Computed values

Calculations on titanium disilicide in Cmcm (C49 structure, a < c < b) with DFT (r2SCAN) yield a Bader charge of Ti (on the site beside 10 Si) of 1.21 e, a Bader charge of Si (on the site beside 4 Si and 4 Ti) of -0.46 e and a Bader charge of Si (on the site beside 2 Si and 6 Ti) of -0.75 e.